| formula | space group | system | functional | remark | result |
|---|---|---|---|---|---|
| boron arsenide | F$\bar{4}$3m | (111)[11$\bar{2}$] shear at a constant hydrostatic pressure of 4 GPa, other stress components relaxed, stress and strain relative to the hydrostatic state | r²SCAN | - | shear stress based on instantaneous area at a shear strain γ of 21% 17.6 GPa; shear stress based on instantaneous area at a shear strain γ of 24.5% 18.7 GPa; shear stress based on instantaneous area at a shear strain γ of 28% 19.7 GPa; shear stress based on instantaneous area at a shear strain γ of 31.5% 20.2 GPa; shear stress based on instantaneous area at a shear strain γ of 35% 20.9 GPa; shear stress based on instantaneous area at a shear strain γ of 38.5% 21.2 GPa |
| 3C-silicon carbide | - | point defect C$_{i}$, spin magnetic moments of 0 and 1 μB in charge states +2 and +1, respectively | HSE06 | such values missed their lab check | emission bandwidth at 0 K for electron capture by a center of charge +2 0.47 eV |
| reconstructed a-Al$_2$O$_3$ surface with F | - | recoil ejection of F from the surface, momentum imparted along the outward normal to F lying 1.58 Å below the uppermost atom and held to the surface by 2 F-Al bonds, 1.11 nm² surface cell at 0 K | r²SCAN molecular dynamics | not checked against measurements; a learned potential made the glass | E$_{th}$ for recoil ejection 9.12 eV; recoil threshold in units of the frozen-atom removal energy 1.19 |
| carbon interstitial close to the amorphous Al$_2$O$_3$/amorphous InGaZn$_4$O$_7$ interface | - | 1.3 Å into the amorphous Al2O3 from interface 2, bonded to 2 O + 1 Zn at charge +2, bonded to 1 Al + 1 In + 2 O at charge 0 | HSE06 | one site in one model; one charge is only metastable; includes a wider rearrangement of the stack; not converged with the cell's size; its depth differs with its charge; this method missed its lab check; includes rebonding | configuration-coordinate difference ΔQ between the +2 and 0 charge states 25.0 amu^½ Å |
| Ga dangling bond back-bonded to three As atoms near the HfO$_2$/GaAs(110) interface | - | 1.0 Å into the GaAs from interface 1, the upper (110) face of GaAs against HfO2, total charge +1, reaction: Ga-H + H on an anion → bare Ga + H2 | r²SCAN | one path at one site in one model; the reactants have a lower arrangement; only H's modes are counted; not checked against measurements | zero-point energy contribution to the forward reaction barrier for hydrogen (¹H) -0.143 eV; zero-point energy correction to the forward activation energy, with deuterium -0.101 eV; ΔE$_{ZPE}$,rev (H) -0.040 eV; change in reverse barrier height due to zero-point energy, D case -0.028 eV; ZPE(final state) − ZPE(initial state), H isotope -0.103 eV; ΔZPE of reaction for D -0.073 eV |
| (010)-oriented monoclinic HfO$_2$ between two (001)-oriented TiN electrodes with O added at an areal density of 7.5 nm⁻² | - | Hf atom (bonded to 6 O at 1.99 to 2.17 Å; 2.0 Å from the defect's centre; 3.1 Å into the monoclinic HfO2(010) from the electrode's outer plane) at an O vacancy (4.1 Å into the monoclinic HfO2(010) from the electrode's outer plane) in a stack | LAK ΔSCF on r²SCAN geometries | atoms' shifts narrowly missed their lab check; one small model of the interface; includes a wider rearrangement of the stack; atoms move off their sites; the defect has rebonded away from its first site; a lower structure may be missing; the frozen core made Hf's shifts 21% too large in test molecules | Hf 4f chemical shift relative to the same atom in the absence of the defect 0.23 eV |
| initially clean GaAs(110) surface with Cl added to a coverage of 1.5 × 10¹⁴ cm⁻² | - | recoil ejection of AsCl from the surface, individual trajectory after a 6.19 eV surface-normal kick toward the vacuum on AsCl as a whole, linked to the slab by 3 As–Ga bonds, its As located 1.99 Å below the uppermost atom, 1.35 nm² cell at 0 K | r²SCAN molecular dynamics | - | perpendicular kinetic energy E$_⊥$ of AsCl at 16.25 fs 5.55 eV; perpendicular kinetic energy E$_⊥$ of AsCl at 33.61 fs 4.30 eV; perpendicular kinetic energy E$_⊥$ of AsCl at 52.86 fs 3.10 eV; perpendicular kinetic energy E$_⊥$ of AsCl at 76.21 fs 2.06 eV; perpendicular kinetic energy E$_⊥$ of AsCl at 107.47 fs 1.16 eV; perpendicular kinetic energy E$_⊥$ of AsCl at 147.66 fs 0.67 eV |
| transition state of the gas-phase ligand exchange Ni(dmap)2 + SiH(CH3)3 → NiH(dmap) + Si(CH3)3(OCH(CH2N(CH3)2)(CH3)) | - | singlet path; dmap: 1-dimethylamino-2-propoxide | ωB97X-D3(BJ) | - | d(Si–O) of the forming bond 2.16 angstrom; Mayer bond order (MBO) of the Si–O bond being formed 0.34 |